Computed values

compound  space group  case  theory  remark  result
2H-AlN  -  point defect Al_N, spin state with total moment 1 μB for defect charge -1 and 0 μB for defect charge -2  HSE  -  ε(2-/-) − Ev 4.67 eV; Ec − ε(2-/-) 0.93 eV
monoclinic HfO2  P21/c  Ti on Hf's site next to interstitial F, charge -2, spin 1/2, about C1 symmetry, nucleus: Hf with 7 O at 2.04 to 2.25 Å, 3.47 Å from the atom with the most spin  HSE  hardly checked against measurements for such a metal; the isotropic part lacks core polarization  A_iso(¹⁷⁷Hf) 4.93 MHz; ¹⁷⁷Hf anisotropic hyperfine parameter b (A∥ = a + 2b) -0.14 MHz
a-SnO2  -  reaction Sn-O + H2O → Sn-OH + H-O of one molecule with one Sn-O bond, transition state for one 1.93 Å Sn–O bond chosen for a low TS energy, attacked Sn bonded to 5 O, leaving O bonded to 2 Sn with a bond angle of 128°  r2SCAN+rVV10  a learned potential made the glass; the attacked bond doesn't fully break  Bader charge on Sn at the site of attack 2.58 e; atoms-in-molecules (AIM) net charge of the leaving oxygen -1.27 e; net atomic charge of the molecule's O from Bader analysis -1.34 e; q_Bader(transferred H) 0.64 e
gas-phase reaction W(NH2)3Cl3 + NH3 → W(NH2)4Cl2 + HCl  -  -  ωB97M-V//ωB97X-D3(BJ) (ωB97X-V for some structures)  -  Eckart tunneling coefficient of the highest-lying transition state at 100 °C 1; Eckart tunneling coefficient of the highest-lying transition state at 200 °C 1; Eckart tunneling coefficient of the highest-lying transition state at 300 °C 1; Eckart tunneling coefficient of the highest-lying transition state at 400 °C 1
amorphous Ga2O3  -  O atom (bonded to 3 Ga; 2.68 Å from the defect) at an O vacancy (charge 0; the missing O was bonded to 3 Ga; nearest metals Ga at 1.4 Å, Ga at 1.6 Å, Ga at 2.3 Å, Ga at 3.1 Å and Ga at 3.6 Å)  LAK on r2SCAN geometries  such values missed their lab check; a learned potential made the glass  electric quadrupole coupling constant C_Q of the O-17 nucleus 5.36 MHz
InGaZnO4  #10  point defect Re_Ga, row-ordered Ga/Zn, charge state +2, S = 1, approximately Cs symmetry  r2SCAN on HSE06 geometries  -  net spin magnetization summed over all Ga sites 0.01 electrons; net spin magnetization summed over all In sites 0.02 electrons; net spin magnetization summed over all O sites 0.57 electrons; net spin magnetization summed over all Re sites 1.39 electrons; net spin magnetization summed over all Zn sites 0.01 electrons
pristine Cu(100) surface  -  reaction WCl5 → WCl4* + Cl* (dissociative adsorption), 1.01 nm² surface cell  transition-state theory on r2SCAN+rVV10  this method missed its lab check on barriers  log10 k_ads→TS (k in s⁻¹) at 100 °C 10.5; log10 k_ads→TS (k in s⁻¹) at 200 °C 11.0; log10 k_ads→TS (k in s⁻¹) at 300 °C 11.4; log10 k_ads→TS (k in s⁻¹) at 400 °C 11.6
V_O–N complex near the Al2O3/GaN(0001) interface  -  interface 2, GaN (000-1) (N face)/amorphous Al2O3, d = 1.1 Å into the Al2O3  HISS  one site in one model; the defect moves or rebonds away from this site; not checked against measurements  energy required to remove the N atom to a free neutral atom at fixed defect charge 0 6.08 eV; energy required to remove the N atom to a free neutral atom at fixed defect charge -1 8.01 eV; binding energy with respect to free atomic nitrogen for a mid-gap Fermi level in GaN (positive means favourable) 6.08 eV; energy released on binding a free N atom with the Fermi level at the bottom of the GaN conduction band 7.80 eV
bare Ge(100), with buckled dimers (p(2×2))  -  band of the Hf-N stretch of N bonded to two C and Hf (one mode per cell) at the reacting site after the step Hf(NEtMe)4 → Hf(NEtMe)3* + NEtMe*, 1.3 nm² cell  rev-vdW-DF2  the product may have lower forms  average interatomic distance in the bonds that stretch 2.035 Å
an O vacancy with added Cl near the interface of orthorhombic Hf0.5Zr0.5O2(100) on amorphous Al2O3  -  0.0 Å into the amorphous Al2O3 from interface 1  r²SCAN  one site in one model; a metastable level in HSE06; the same calculation in HSE06 missed its lab check  (+1/0) charge transition level above the VBM of orthorhombic Hf0.5Zr0.5O2 4.41 eV; (0/-1) charge transition level above the VBM of orthorhombic Hf0.5Zr0.5O2 4.32 eV
hydroxylated (0001) surface of hexagonal La2O3 with 10.0 OH groups per nm²  -  reaction OH* + aniline → NHPh* + H2O (surface group's replacement), 1.20 nm² surface cell  rev-vdW-DF2//r2SCAN+rVV10  not checked against measurements; a higher saddle may lie on the way; a more strongly bound state lies off this path; the barrier may be largely the molecule's release from another site; the product isn't quite the equation's; the saddle covers only part of the step; the saddle may be that of another motion  transition-state energy relative to the adsorbed state 0.91 eV; overall energy barrier including desorption (largest rise from any state to a later one) 1.41 eV
HCOOH* → COOH* + H* step on the (211) facet of Rh precovered with 1.7 hfac per nm²  -  1.78 nm² cell, hfac: hexafluoroacetylacetonate  harmonic transition-state theory on RPBE//rev-vdW-DF2  the layer has a lower arrangement that the search missed; the search may have missed a lower arrangement of the layer; any barrier to entering the layer is left out; the saddle is mainly another motion than the bond's breaking  common logarithm of the reaction probability per surface collision from the gas phase at 300 °C, layer blocking not included -6.7
bare (100) surface of TiN  -  ordered monolayer of the alkyne C20H38 (R-C≡CH → RCC* + ½ H2, R = octadecyl), surface density 3.74 molecules per nm², 1 in each cell  optB88-vdW on rev-vdW-DF2 geometries  not checked against measurements  reaction energy per molecule relative to the uncoated surface and gas-phase molecules (negative = favorable) -2.50 eV
HCHO(a) → CH2(a) + O(a) on the Ru(0001) surface with a preadsorbed chlorine density of 5.9 atoms/nm²  -  surface cell area 1.02 nm²  r2SCAN+rVV10//rev-vdW-DF2  the same calculation in rev-vdW-DF2 missed its lab check on clean surfaces' barriers  forward barrier Ea,fwd, referenced to the adsorbed reactant 0.93 eV; reverse reaction barrier with respect to separately adsorbed products 1.97 eV; ΔETS relative to the clean surface (gas-phase reference for both) 0.66 eV
α-cristobalite SiO2(101) slab with 4.9 single Si–OH groups per square nanometer of surface  -  reaction Si-O-H* + Ti(OMe)4 → Si-O-Ti(OMe)3* + MeOH (next cycle's ligand exchange; following O-H* + SiCl4 → O-SiCl3* + HCl and then O-SiCl3* + H2O → O-SiCl2(OH)* + HCl and then O-SiCl2(OH)* + H2O → O-SiCl(OH)2* + HCl and then O-SiCl(OH)2* + H2O → O-Si(OH)3* + HCl; the grafted Si is bonded to one O of the surface), 1.63 nm² supercell  transition-state theory on HSE06-D3(BJ)//r2SCAN+rVV10 with a ωB97M-V cluster correction  r2SCAN+rVV10 missed its lab check on barriers; the products lie above the transition state  log10 surface reaction rate constant (s⁻¹, from the adsorbed state, 100 °C) 10.4; log10 surface reaction rate constant (s⁻¹, from the adsorbed state, 200 °C) 11.0; log10 surface reaction rate constant (s⁻¹, from the adsorbed state, 300 °C) 11.3; log10 surface reaction rate constant (s⁻¹, from the adsorbed state, 400 °C) 11.6
amorphous Ga-Zn oxide (Ga:Zn = 1:5)  -  Zn atom (bonded to 4 O and 1 H; to 4 O without the defect; 1.78 Å from the defect) at an O vacancy holding one H (charge +1; as H on metal; the missing O was bonded to 1 Ga and 3 Zn; nearest metals Zn at 1.9 Å, Ga at 2.0 Å, Zn at 2.0 Å, Zn at 2.4 Å and Zn at 3.1 Å)  r²SCAN  not checked against measurements; a learned potential made the glass; without the cell's charged background, about 0.2 eV higher per unit of positive charge; with the core hole its sign may differ  initial-state chemical shift of the Zn 1s binding energy from its mean in the defect-free film -0.20 eV; Zn 1s binding energy shift without final-state effects, relative to the same atom in the absence of the defect -0.17 eV